DFT results

Within PET-OMAD-S (machine-learned potential), MgCdZn₂S₄ (space group No. 121) is found to have an average volume per atom of 21.3 Å³/atom.

YAl6BN8 (space group P3m1) was studied in PET-OMat-S (machine-learned potential), where its average volume per atom equals 10.9 Å³/atom.

Within DFT (r2SCAN), ilmenite ZnSnO₃ (+0.5% uniaxial strain along [0001]) is found to have an average volume per atom of 11.5 Å³/atom.

Fe₄CoNi₁₅ (space group No. 123) (at 12 GPa) was studied in DFT (PBEsol), where its average volume per atom equals 10.1 Å³/atom.